Calculated properties

Crystal	Space group	Functional	Highest magnetic moment on any atom [μB]	Volume magnetization μ_0M [T]	abs((N_↑ − N_↓)/(N_↑ + N_↓)) at E_F [%]	Energetic preference for ferromagnetism over the lowest-lying alternative ordering [meV per magnetic atom]
TiVTe	F-43m, No. 216	DFT-PBE	1.70	0.57	99	40